With r2SCAN meta-GGA, we obtain for AsCa4S4Sc (No. 139) a magnetic moment of 0.00 μB per atom. Calculations on BiCuSe2 (No. 156) with HSE06 hybrid DFT yield a calculated band gap of 0.80 eV. With r2SCAN+U, we obtain for Mn2FeRuO6 (R3) a largest atomic moment of 4.06 μB and a lead of parallel spins over the best other order of -180 meV per magnetic atom. With r2SCAN+rVV10, we obtain for a (10-17)-oriented surface of CdInSb2Sr (No. 166) a surface energy of 0.47 J/m². Calculations on Ti4CrFeC4H2 (No. 99) (double counting: fixed, bands: r2scan, kelvin: 600) with r2SCAN+DMFT at 600 K with a fixed double counting yield a magnetic ions' share of the states at the poorer edge of the gap by DMFT, taken as 0 if there is no gap or a wide band sets it of 0.00 %. With r2SCAN meta-GGA, we obtain for Cu2Ge2Zn (No. 156) a magnetic moment of 0.00 μB per atom. With r2SCAN meta-GGA, we obtain for GaBAs2 (I-42d) a formation energy of -0.17 eV per atom. With r2SCAN meta-GGA, we obtain for AlMgPt (No. 194) a volume of 15.9 Å³ per atom. With r2SCAN meta-GGA, we obtain for Co2N5TaZr2 (No. 1) (remark: the magnetic order is undecided) a magnetic moment of 0.18 μB per atom. Calculations on O6Sr4V (No. 139) with HSE06 hybrid DFT yield a calculated band gap of 1.46 eV. Calculations on Co2VO4 (Pmn21) with r2SCAN+U yield a calculated band gap of 0.36 eV. Calculations on Br2Mg2Se (No. 166) with r2SCAN+rVV10 yield a density of 3.97 g/cm³, an energy above competing phases of 2 meV/atom and a cohesive energy of 3.47 eV/atom.